Computed values

Mn_Mo–V_Se complex in free-standing monolayer 2H-MoSe2 was studied in HSE06, where its favoured charge state q for E_F in the middle of the gap equals 0.00 e, its q_max (stable charge states) equals 1 e and its lowest stable charge state equals -1 e.
Within r²SCAN+rVV10, polar orthorhombic (Pca21) Hf0.5Zr0.5O2 with Gd on 18.8% of the cation sites and compensating vacancies on 4.69% of the O sites (stress-free, one quasi-random Hf13Zr13Gd6O61 cell) (remark: not checked against measurements; the polar phase is strongly distorted; a more distorted form of the stress-free polar phase is lower) is found to have a B_VRH of 198 GPa and a G_VRH of 81 GPa.
Within r²SCAN on r²SCAN+rVV10 geometries, reacted TaCl5 (split into Cl4Ta (on In and O) and Cl (on Ga)) on amorphous InGaZnO4 surface at a coverage of 6.9 OH per nm² (areal coverage of 0.86 per square nanometer) (remark: one small patch, and a learned potential made the glass; the surface is metastable, as it has a lower form; other products may be lower) is found to have a vacuum-level shift upon adsorption (vs. the adsorbate-free surface) of 1.25 eV.
The reaction [C7H5O2]* + MoCl5 → Cl* + [C7H5O2]MoCl4 at a full inhibitor layer of benzoic acid (bound by PhCOOH + NH2* → C7H5O2* + NH3; 4.3 per nm²), less one molecule per cell, on non-crystalline Si3N4 with 4.3 surface NH2 and 4.3 surface NH per square nanometer (at a gas pressure of 10 Pa, in a 1.16 nm² simulation cell) was studied in transition-state theory on rev-vdW-DF2//r²SCAN+rVV10 (remark: not checked against measurements; its edge-sharing tetrahedra may be unusually reactive; one patch of a glass that a learned potential made; the slab has a lower form; with estimated vibrations), where its log10 of the first-order rate constant for reaction of the adsorbed species, in s⁻¹, at 400 °C equals -5.1.
A C atom (in C10H9ClHf; bonded to H, 2 C and Hf, and to Mo of the surface; one of 2 alike) of reacted HfCp2Cl2 (split into C10H9ClHf (on Mo), H (on Mo) and Cl (on Mo)) on uncovered (110) face of molybdenum (areal coverage of 0.89 per square nanometer) was studied in PBEsol ΔSCF on r²SCAN+rVV10 geometries (remark: its lab check passed, but had no case like this; other products may be lower), where its C 1s core-electron binding energy (CEBE) from E_F on a scale anchored to one measured line equals 284.49 eV.
Within DD-PBE0 on HSE06 geometries, Na substituting for Ga in GaN (gallium mononitride) (charge 0, spin 1, about Cs symmetry, nucleus: Ga with 4 N at 1.93 to 1.94 Å, 1.94 Å from the atom with the most spin, mean of 2 alike, the lower in isotropic coupling's size of 2 such) (remark: the isotropic part lacks core polarization) is found to have an isotropic hyperfine parameter a(⁶⁹Ga) of -46.4 MHz and a ⁶⁹Ga anisotropic hyperfine parameter b (A∥ = a + 2b) of 0.59 MHz.
Mo(CO)* on the Si-terminated hexagonal MoSi2(10-11) surface was studied in rev-vdW-DF2, where its adsorbate net charge from Bader charge analysis equals 0.07 e, its Δφ on adsorption at 1.07 nm² per adsorbate equals -0.02 eV and its top harmonic vibrational frequency of the adsorbed species equals 1928 cm^-1.
Within transition-state theory on rev-vdW-DF2//r²SCAN+rVV10, the reaction O-H* + HfCl4 → O-HfCl3* + HCl at a full inhibitor layer of butylphosphonic acid (bound by BuPO3H2 + OH* → PC4H10O3* + H2O; 3.4 per nm²), less one molecule per cell, on a-TiO2 with a surface OH coverage of 4.1 per nm² (at a gas pressure of 10 Pa, in a 1.46 nm² simulation cell) (remark: not checked against measurements; from a constrained structure, not a true saddle; one patch of a glass that a learned potential made; the products lie above the transition state; the reference layer relaxed to a lower form; with estimated vibrations) is found to have a log10 of the site-normalized net reaction rate in s⁻¹ at 150 °C, with competing channels neglected of -12.2, a log10 of the site-normalized net reaction rate in s⁻¹ at 250 °C, with competing channels neglected of -8.8 and a log10 of the site-normalized net reaction rate in s⁻¹ at 350 °C, with competing channels neglected of -7.1.
the Si-terminated tetragonal WSi2(112) surface with one Si atom at 0.5 Å depth replaced by W was studied in r²SCAN+rVV10 on rescaled rev-vdW-DF2 geometries (remark: the same calculation in rev-vdW-DF2 missed its lab check on pure metals), where its ΔE_sub (W from W(s), Si to Si(s)) equals 2.21 eV and its energy of the impurity at this site relative to the same kind of site 4.4 Å deep (negative means more stable here) equals -0.32 eV.
As on a lattice site next to Pt on a lattice site in Si (elemental silicon) (charge -1, spin 1, about C3v symmetry, nucleus: Si with 1 Pt at 2.31 Å and 3 Si at 2.33 to 2.36 Å, 2.31 Å from the atom with the most spin, mean of 3 alike) was studied in r²SCAN on HSE06 geometries (remark: the ground state is unsure; sensitive to the k-mesh), where its net unpaired spin inside the atomic Voronoi polyhedron equals 0.199 electrons.
Within r²SCAN+rVV10, fluorinated monoclinic ZrO2(001) with a bridging F density of 7.5 nm⁻², after HF adsorption at 0.9 nm⁻² (cell area 1.07 nm²) is found to have a mean Bader charge of added F bonded to 1 Zr of -0.70 e and a mean F-Zr bond distance for added F coordinated to 1 Zr of 1.930 Å.
Within r²SCAN on r²SCAN+rVV10 geometries, the reaction Si-N + H2O → Si-OH + H-N of one molecule with one Si-N bond in H-containing amorphous SiOCN (11 at.% H, simulated as Si40O40N18C10H14) (one representative 1.72 Å bond, attacked Si coordinated by 2 O and 2 N, leaving N by 3 Si at 122° and 127° to that bond) (remark: barely checked against measurements; the glass is a bond-switching model; probably about 0.2 eV too low, to judge by coupled cluster on molecules; the attacked bond doesn't fully break) is found to have a saddle-point energy (isolated molecule + pristine glass taken as zero) of 1.51 eV and a barrier height from the molecule's lowest-energy configuration adjacent to the bond of 1.67 eV.